gas-phase conversion of InF3 to In(PH2)F2 via protonolysis by PH3 with release of HF; ωB97X-D3(BJ); r(In–P) for the bond formed in the first product 2.43 Å; Mayer bond order of the first product's new indium–phosphorus bond 1.10; Hirshfeld partial charge on the In atom of the first product 0.73 e; newly formed H–F bond distance in product 2 0.93 Å; second-product Mayer bond order for the newly created H–F bond 0.97